Simulation summary

Calculations on Au₆NiMg₅ in Immm with r²SCAN yield a states at the Fermi level of 0.34 per eV per atom.
Calculations on ZnAu₄AgMg₂ in P4/mmm with r²SCAN yield a permittivity at 633 nm (ε1) of -20 and a permittivity at 633 nm (ε2) of 15.